Crystal  Symmetry  Case  Functional  Remark  Isotropic hyperfine parameter a for ¹⁹⁷Au [MHz]  Dipolar part T of the ¹⁹⁷Au hyperfine coupling (A∥ = a_iso + 2T) [MHz]
diamond cubic Si  Fd-3m  Au on Si's site next to Sb on Si's site, charge +1, spin 1/2, about Cs symmetry, nucleus: Au with 3 Si at 2.41 to 2.42 Å and 1 Sb at 2.61 Å, part of the defect, 2.42 Å from the atom with the most spin  hybrid DFT (HSE06)  transition-metal guests' couplings missed their lab check; the ground state is unsure  -34.7  19.7